DFT results

## hexagonal Nb4SrO11 (No. 182)
r2SCAN results
electron effective mass: 2.80 m0